Formula & System & Theory & Remark & Result \\
\hline
Cl-terminated Si(001)-(2×1) except at the reaction site & reaction SiH3CH3(g) → SiH2CH3* + H* (dissociative adsorption) at the two atoms of one dimer (bare Si and bare Si), 2.36 nm² surface cell & HSE06-D3(BJ)//r²SCAN+rVV10 with a CCSD(T) cluster correction & not checked against measurements & adsorption energy before reaction (negative if bound) -0.75 eV; reaction energy (from the separated reactants to the product) -2.51 eV \\
low-cristobalite SiO$_2$(101) with 4.9 single silanol groups per square nanometre & reaction O-Si(SiCl3)Cl2* + H → O-Si(SiCl3)Cl* + HCl (ligand's removal by a hydrogen atom; following O-H* + Si2Cl6 → O-Si(SiCl3)Cl2* + HCl; the grafted Si is bonded to one O of the surface; SiCl3 = trichlorosilyl), 1.63 nm² surface cell & ωB97M-V//r²SCAN+rVV10 with a CCSD(T) cluster correction & not checked against measurements & adsorption energy before reaction (negative if bound) 0.01 eV; reaction energy (from the separated reactants to the separated products) 0.28 eV; reaction energy (from the separated reactants to the adsorbed products, before desorption) -0.04 eV; desorption energy of the gaseous product 0.32 eV \\